Sn3PbSi2 (Imm2), +3.6% biaxial strain in the (100) plane, other dimensions held
functional: PET-OMat-S (machine-learned potential)
min. optical phonon freq. at Γ (imag. as negative): 37.32 1/cm

Co$_{2}$Pb$_{2}$Sr (I4/mmm, no. 139)
functional: HSE06
min. optical phonon freq. at Γ (imag. as negative): 68.78 1/cm

trigonal BaSi2 (P-3m1), +2.4% uniaxial strain along [0001]
functional: HSE06
min. optical phonon freq. at Γ (imag. as negative): 132.5 1/cm

HP-LaPdSn, +4.5% axial strain in the [11$\bar{2}$0] direction
functional: CHGNet 0.3.0 (machine-learned potential)
min. optical phonon freq. at Γ (imag. as negative): 31.56 1/cm

In2Al2PAs3 (P-4m2)
functional: rev-vdW-DF2
min. optical phonon freq. at Γ (imag. as negative): 57.89 1/cm

AuBaSbSr (F$\bar{4}$3m, no. 216)
functional: LDA
min. optical phonon freq. at Γ (imag. as negative): 56.54 1/cm

F$_{2}$TeTh (Pmmn, no. 59)
functional: HSE06
min. optical phonon freq. at Γ (imag. as negative): 63.63 1/cm

F$_{2}$O$_{6}$Sb$_{2}$Zr (P$\bar{3}$m1, no. 164)
functional: vdW-DF-cx
min. optical phonon freq. at Γ (imag. as negative): -43.66 1/cm

Sc6Lu2InS3 (C2/m)
functional: r2SCAN
min. optical phonon freq. at Γ (imag. as negative): 51.88 1/cm

scandium niobate (C2/m, no. 12)
functional: PBEsol
min. optical phonon freq. at Γ (imag. as negative): 82.23 1/cm

BaNbO$_{8}$P$_{2}$ (C2/m, no. 12), +0.75% axial strain in the [100] direction
functional: r2SCAN
min. optical phonon freq. at Γ (imag. as negative): 61.83 1/cm

Cu$_{2}$S$_{4}$V (P$\bar{4}$2m, no. 111), +2.4% biaxial strain parallel to (001)
functional: HSE06+D3(BJ)
min. optical phonon freq. at Γ (imag. as negative): 74.08 1/cm